Formula  Symmetry  Case  expt.  Theory  Remark  Result
scheelite-type NaO4I(001) slab  -  14.7 Å thick layer  -  r²SCAN  doubtful  calculated min. direct gap 2.755 eV
La4BiSb3  Pm-3m, #221  S_Bi center, 1 in every 4 substituted  -  GGA-PBE  -  calculated electronic gap between occupied and empty levels 0.000 eV
ordered AlP0.5Sb0.5(11-20) slab  P3m1, #156  8.2 Å thick layer  -  LAK  doubtful: it includes the strain energy of another functional's geometry  surface energy σ 0.56 J m⁻²
Hf2Au  I4/mmm, #139  -  -  GGA-PBEsol  -  E_form -0.46 eV atom⁻¹
PbSnSTe(11-20) slab  R3m, #160  4.3 Å thick layer  -  WC  -  E_vac − E_CBM 3.39 eV
CuInSSe  R3m, #160  -  -  PET-OMAD-S (machine-learned potential)  -  bulk modulus K 58 GPa
hcp In  -  Al_In center, 1 in every 36 substituted  -  GGA-PBE  -  substitution energy E_sub 0.52 eV
zinc-blende ZnS(110) slab  -  3.8 Å thick layer  bulk ZnS (β, F-43m): band gap = 3.54 eV (300 K)  PBE0@PBE  -  calculated bandgap energy 4.76 eV
CaH12O6I2  P321, #150  S_I center, 1 in every 4 substituted  -  vdW-DF-C09  -  calculated width of the largest electronic gap close to E_F 2.356 eV; calculated electronic gap between occupied and empty levels 0.345 eV
MgNiO2(10-10) slab  R-3m, #166  5.2 Å thick layer  -  GGA-PBE  -  maximum site-projected spin moment 1.299 μB
Cs3Rb3Cl3IBr2  Cmm2  Se substituting for Br, 1 in 6  -  GGA-PBEsol  doubtful  maximum site-projected spin moment 0.678 μB
HfGeSiN4  P21/m  -  -  GGA-PBE  doubtful  hole effective mass (harmonic mean over directions) 1.576 m₀